Simulation summary

r2SCAN+rVV10 predicts that EtSH adsorbed on bare anatase TiO2(101) (adsorbed without dissociation, 0.86/nm²) has a net charge of the adsorbed species by Bader partitioning of 0.11 e and a change in vacuum level on adsorption of -0.59 eV.

rev-vdW-DF2 predicts that cyclo[CH2CH2CH2CHCHCH] adsorbed on Mo/Si-terminated tetragonal MoSi2(110) has a net charge of the adsorbed species by Bader analysis of -1.27 e, a ΔΦ upon adsorption (1 adsorbate per 1.25 nm²) of -0.41 eV and a highest harmonic vibrational frequency of the adsorbate of 2982 cm⁻¹.

rev-vdW-DF2 predicts that SiIOC(CH3)(CHC(CH3)(O)) adsorbed on Si-terminated IrSi(011) (axes b < a < c) has a net charge of the adsorbed species by Bader analysis of -0.62 e, a ΔΦ upon adsorption (1 adsorbate per 1.57 nm²) of -0.21 eV and a highest harmonic vibrational frequency of the adsorbate of 3061 cm⁻¹.

rev-vdW-DF2 predicts that flake-C13 adsorbed on Ru(10-15) (flake-C13: three fused rings of six bare carbon atoms, around one that they share) has a net charge of the adsorbed species by Bader analysis of -2.58 e, a ΔΦ upon adsorption (1 adsorbate per 1.69 nm²) of 0.26 eV and a highest harmonic vibrational frequency of the adsorbate of 1280 cm⁻¹.

rev-vdW-DF2 predicts that AlBrI adsorbed on the Al/Sc termination of Al$_{3}$Sc(111) has a net charge of the adsorbed species by Bader analysis of -0.57 e, a ΔΦ upon adsorption (1 adsorbate per 1.16 nm²) of 0.40 eV and a highest harmonic vibrational frequency of the adsorbate of 414 cm⁻¹.

r2SCAN+rVV10 predicts that ZnMe2 adsorbed on bare CoSi2(111), ending in a Si-Co-Si trilayer (adsorbed without dissociation, 0.91/nm²) (remark: at best metastable, as a reacted form is lower in r2SCAN+rVV10) has a net charge of the adsorbed species by Bader partitioning of -0.03 e and a change in surface work function due to the adsorbate of -0.08 eV.

r2SCAN+rVV10 predicts that HNEtMe adsorbed on α-quartz SiO2(0001) with 9.7 geminal silanols per nm² (adsorbed without dissociation, 0.70/nm²) (remark: at best metastable, as a reacted form is lower in r2SCAN+rVV10) has a net charge of the adsorbed species by Bader partitioning of 0.13 e and a change in vacuum level on adsorption of -0.81 eV.

rev-vdW-DF2 predicts that CH3CNCH3 adsorbed on Sc/Si-terminated ScSi(010) (axes c < a < b) (remark: the program warned about an electronic state) has a net charge of the adsorbed species by Bader analysis of -0.71 e, a ΔΦ upon adsorption (1 adsorbate per 1.16 nm²) of -0.38 eV and a highest harmonic vibrational frequency of the adsorbate of 3020 cm⁻¹.

r2SCAN+rVV10 gives GaMe3 adsorbed on bare θ-TaN(0001), ending in Ta (adsorbed without dissociation, 1.12/nm²) (remark: the surface is metastable, as it has a lower form; at best metastable, as a reacted form is lower in r2SCAN+rVV10) a net charge of the adsorbed species by Bader partitioning of -0.86 e and a change in surface work function due to the adsorbate of -0.86 eV.

rev-vdW-DF2 predicts that Hf(cyclo[CCHCHCHCH])Cl3 adsorbed on Hf/N-terminated HfN(100) has a net charge of the adsorbed species by Bader analysis of -1.40 e, a ΔΦ upon adsorption (1 adsorbate per 1.03 nm²) of 0.89 eV and a highest harmonic vibrational frequency of the adsorbate of 3096 cm⁻¹.

rev-vdW-DF2 gives C2 adsorbed on Ni/Si-terminated NiSi(111) a net charge of the adsorbed species by Bader analysis of -2.66 e, a ΔΦ upon adsorption (1 adsorbate per 1.16 nm²) of 0.00 eV and a highest harmonic vibrational frequency of the adsorbate of 1154 cm⁻¹.

rev-vdW-DF2 gives Rh(CH3CH(CH2)CH3)F3 adsorbed on Al/Rh-terminated RhAl(110) a net charge of the adsorbed species by Bader analysis of -1.93 e, a ΔΦ upon adsorption (1 adsorbate per 1.01 nm²) of -0.17 eV and a highest harmonic vibrational frequency of the adsorbate of 3052 cm⁻¹.

rev-vdW-DF2 predicts that Me-amd adsorbed on Si-terminated NiSi2(111) (Me-amd: N,N'-dimethylacetamidinate) has a net charge of the adsorbed species by Bader analysis of -0.84 e, a ΔΦ upon adsorption (1 adsorbate per 1.15 nm²) of -1.42 eV and a highest harmonic vibrational frequency of the adsorbate of 3070 cm⁻¹.

r2SCAN+rVV10 gives NH$_{3}$ on the GaN(0001) surface with three Cl atoms per four top-layer Ga (adsorbed without dissociation, 0.95/nm²) (remark: distant slab atoms move, so it may depend on the cell's size; the slab has an unscreened polarization field; at best metastable, as a reacted form is lower in r2SCAN+rVV10) a net charge of the adsorbed species by Bader partitioning of 0.13 e and a change in vacuum level on adsorption of -0.14 eV.

r2SCAN+rVV10 predicts that acetylacetone (enol) adsorbed on amorphous HfO2 with 6.7 OH per nm² (adsorbed without dissociation, 0.84/nm²) (remark: one small patch, and a learned potential made the glass) has a net charge of the adsorbed species by Bader partitioning of 0.01 e and a change in vacuum level on adsorption of -0.46 eV.

rev-vdW-DF2 gives surface-bound Mo(NH$_{2}$)I$_{4}$ on (001)-oriented, Mo/N-terminated beta-phase Mo$_{2}$N (remark: some starts fell apart, so it may be short-lived) a net charge of the adsorbed species by Bader analysis of -1.03 e, a ΔΦ upon adsorption (1 adsorbate per 1.08 nm²) of 0.72 eV and a highest harmonic vibrational frequency of the adsorbate of 3388 cm⁻¹.

r2SCAN+rVV10 gives CH2 adsorbed on bare Mo(110) (coverage 0.89 per nm², intact) a net charge of the adsorbed species by Bader partitioning of -0.86 e, a change in surface work function due to the adsorbate of -0.21 eV and an absolute Hirshfeld spin moment of the adsorbate of 0.00 μB.

rev-vdW-DF2 predicts that CH$_{3}$NCH(ads) on Co(0001) has a net charge of the adsorbed species by Bader analysis of -0.53 e, a ΔΦ upon adsorption (1 adsorbate per 0.85 nm²) of -0.86 eV and a highest harmonic vibrational frequency of the adsorbate of 3010 cm⁻¹.

rev-vdW-DF2 gives Al(Me-amd) adsorbed on Al/Ni-terminated NiAl(110) (Me-amd: N,N'-dimethylacetamidinate) a net charge of the adsorbed species by Bader analysis of 0.99 e, a ΔΦ upon adsorption (1 adsorbate per 0.94 nm²) of -1.74 eV and a highest harmonic vibrational frequency of the adsorbate of 3058 cm⁻¹.

rev-vdW-DF2 gives TiHCl3 adsorbed on Al-terminated Al3Ti(110) a net charge of the adsorbed species by Bader analysis of -1.71 e, a ΔΦ upon adsorption (1 adsorbate per 1.4 nm²) of 0.30 eV and a highest harmonic vibrational frequency of the adsorbate of 1325 cm⁻¹.

rev-vdW-DF2 predicts that adsorbed CH$_{3}$C(CH$_{2}$)NC(CH$_{3}$)NC(CH$_{2}$)CH$_{3}$ on the Ni-terminated (100) surface of δ-Ni$_{2}$Si (axis convention b < a < c) has a net charge of the adsorbed species by Bader analysis of -0.86 e, a ΔΦ upon adsorption (1 adsorbate per 1.57 nm²) of -1.03 eV and a highest harmonic vibrational frequency of the adsorbate of 3113 cm⁻¹.

rev-vdW-DF2 gives MoI on the Si-terminated (110) surface of Mo$_{5}$Si$_{3}$ a net charge of the adsorbed species by Bader analysis of -0.20 e, a ΔΦ upon adsorption (1 adsorbate per 1.01 nm²) of -0.46 eV and a highest harmonic vibrational frequency of the adsorbate of 216 cm⁻¹.

rev-vdW-DF2 predicts that NCCN(ads) on Rh(111) has a net charge of the adsorbed species by Bader analysis of -0.66 e, a ΔΦ upon adsorption (1 adsorbate per 1.01 nm²) of 0.73 eV and a highest harmonic vibrational frequency of the adsorbate of 2189 cm⁻¹.

r2SCAN+rVV10 gives atomic Cl adsorbed on bare tetragonal SrTiO3(001), SrO-ended (coverage 0.83 per nm²) (remark: the real surface's reconstruction is left out) a net charge of the adsorbed species by Bader partitioning of -0.73 e, a change in vacuum level on adsorption of 0.99 eV and an absolute Hirshfeld spin moment of the adsorbate of 0.17 μB.